DFT results

formula, symmetry, functional, remark, energy of mixing from Y2CI2 and Y2SiI2 in the R-3m structure [meV/atom]
monoclinic Y₆Si₂CI₆, C2/m, SevenNet-l3i5 (machine-learned potential), doubtful: it includes the strain energy of another functional's geometry, 25.53
Y6SiC2I6, C2/m, HSE06+D3(BJ), doubtful: it includes the strain energy of another functional's geometry, 26.57